DFT results

Task: estimate the r²SCAN result for tetragonal CsTh2Te3 (space group P4/mmm, no. 123).
Answer: mass density 8.15 g/cm^3, energy relative to competing phases 31 meV/atom, cohesion energy 4.57 eV/atom and density of states at the Fermi level 0.36 per eV per atom